[r2SCAN on r2SCAN+rVV10 geometries] OH-terminated m-HfO2(-111) (terminal OH: 2.3 nm⁻², bridging OH: 2.3 nm⁻²), surface Hf atom (bonded to 6 O, and to Si of the adsorbate; 1.5 Å below the adsorbate-free surface's top heavy atom) beside intact adsorbed SiH2, θ = 0.76 nm⁻²: initial-state Bader charge of Hf (no core hole) = 2.52 e, Bader charge on Hf in the core-hole state, including the charge of the hole = 2.51 e